r2SCAN+rVV10 predicts that FeIr2Rh [I-4m2] (at 4 GPa) has a mean atomic volume of 13 Å³ per atom.